According to DFT (PBEsol), monoclinic Hf₇TiC₆N₂ [Cm, #8] has a near-Fermi-level density of states (DOS, window half-width ≈ 0.4 eV) of 0.160 states/eV per atom.
At the r2SCAN meta-GGA level, HfTi2MoC2N2 [C2] shows an average distance between Hf and its 6 nearest neighbours of 2.203 Å.
According to DFT (PBEsol), a (010)-oriented surface of monoclinic CaMg₅Sn₆ [C2/m, #12] (film thickness 7.2 Å) has a surface formation energy of 0.63 J/m^2.
At the r2SCAN meta-GGA level, Cd substituting for Al in Ca2Zn3Ga4Al [P-4m2] (1 in 4) shows a near-Fermi-level density of states (DOS, window half-width ≈ 0.4 eV) of 0.289 states/eV per atom.
According to optB88-vdW, In substituting for Ga in Ag2Ga2SSe3 [C2] (1 in 8) (remark: doubtful: it includes the strain energy of another functional's geometry) has a substitution energy of 0.25 eV.
At the DFT (PBEsol) level, a S_Br center in rhombohedral RhTe₆Br₃ [R3̄c, #167] (1 in every 12 substituted) (remark: doubtful: the moment doesn't fit the electron count, so bands are partly filled on this k-mesh) shows a total spin moment m_s of the cell of 0.562 μ_B and a maximum spin magnetic moment on a single atom of 0.103 μ_B.
According to r2SCAN meta-GGA, tetragonal La₃Ni₂N₃P₂ [I4/mmm, #139] has an atomic volume of 15.5 Å^3/atom.
According to r2SCAN meta-GGA, the (110) surface of CaPtP [Pmc21] (3.8 Å film) has a surface formation energy of 1.09 J/m^2.